| Crystal | Space group | Case | Method | Defect formation energy [eV] |
|---|---|---|---|---|
| CaPd2O4 | I41/a | neutral Ca vacancy, 28-atom cell, from the pure elements | AM05 | 9.1 |
| ZrSiC2 | P3m1 | neutral vacancy on the C sublattice (VC) (site 6 of 8), 48-atom host supercell, chemical potentials taken from the elemental phases | PBEsol | 1.3 |